Computed values

compound & space group & system & theory & remark & result \\
\hline
cubic Fe$_2$Rh$_6$B & Fm$\bar{3}$m & B-site C (C$_{\mathrm{B}}$), 1/4 substitution & DFT-r2SCAN & doubtful & total magnetic moment per cell 37.07 Bohr magnetons \\
trigonal TaWMo$_3$N$_5$ & P3m1 & neutral Ta-on-W antisite (Ta$_{\mathrm{W}}$), pure-element reservoirs, 40-atom supercell & DFT-PBEsol & - & E$_f$ -2.1 eV \\
tetragonal ScZr$_4$Cu(1 0 1) slab & P4/mmm & film 12.3 angstroms in thickness & DFT-r2SCAN & - & workfunction 3.3 eV \\
cubic LiTaIrAl & F$\bar{4}$3m & - & HISS & - & CBM effective mass 0.36 m_0 \\